Calculated properties

At the LAK ΔSCF on r²SCAN geometries level, an In atom (neighbours O at 2.05, 2.15, 2.16 and 2.18 Å; H at 1.84 Å; nearest metal In at 3.21 Å; 1.84 Å from the defect) at interstitial H (charge -1; as H on metal; nearest metals In at 1.8 Å, In at 1.9 Å, Ga at 3.1 Å, Ga at 3.3 Å and In at 3.3 Å) in amorphous indium gallium zinc oxide with an atomic ratio of In:Ga:Zn = 10:1:1 (remark: not checked against measurements; a learned potential made the glass; usually not the lowest form at this charge; includes a lasting rearrangement of the glass; without the cell's charged background, about 0.2 eV higher per unit of positive charge) shows a core-electron binding energy shift ΔCEBE of In 3d from the In mean in the defect-free film of -0.19 eV.

According to r²SCAN ΔSCF, an In atom (with a share of the trapped electrons; neighbours O at 2.17, 2.24, 2.26, 2.26 and 2.49 Å; nearest metal In at 2.95 Å; 4.81 Å from the defect) at an O vacancy holding one H (charge -1; as H on metal; the missing O was bonded to 2 In and 1 Ga; nearest metals Ga at 1.6 Å, In at 2.1 Å, In at 2.7 Å, Ga at 3.5 Å and Ga at 3.6 Å) in amorphous InGaZnO<sub>4</sub> cooled from the melt at 270 K/ps (remark: not checked against measurements; a learned potential made the glass; it may ionize in a larger cell; metals trap two of the electrons, and in HSE06 such forms are almost never as stable as charge +1; without the cell's charged background, about 0.2 eV higher per unit of positive charge) has a core-electron binding energy shift ΔCEBE of In 3d from the In mean in the defect-free film of -0.16 eV.

According to r²SCAN ΔSCF, an Ag<sub>In</sub> center in bixbyite In<sub>2</sub>O<sub>3</sub> (charge +2, on the In site with 6 O at 2.18 Å, atom: In with 6 O at 2.12 to 2.29 Å, 3.4 Å from the defect) (remark: such values missed their lab check, which had only other elements) has an In 3d core-level shift relative to the same site in the perfect crystal of 0.67 eV, an In 3d core-level binding energy shift relative to the average over In sites in the perfect crystal of 0.68 eV, an initial-state component of the indium 3d XPS chemical shift, referenced to the same crystallographic site in the defect-free host of 0.75 eV and a final-state contribution to the In 3d core-level shift relative to the same site in the perfect crystal of -0.08 eV.

According to HSE06 ΔSCF on r²SCAN geometries, an In atom (neighbours O at 2.07, 2.16, 2.22, 2.31 and 2.42 Å; H at 1.88 Å; nearest metal Zn at 3.01 Å; 1.88 Å from the defect) at an O vacancy holding two H (charge 0; as two H on metals; the missing O was bonded to 2 In and 2 Zn; nearest metals Zn at 2.0 Å, In at 2.1 Å, In at 2.2 Å, Zn at 2.5 Å and Zn at 3.4 Å) in amorphous indium gallium zinc oxide with an atomic ratio of In:Ga:Zn = 2:1:1 (remark: not checked against measurements; a learned potential made the glass) has a core-electron binding energy shift ΔCEBE of In 3d from the In mean in the defect-free film of 0.18 eV.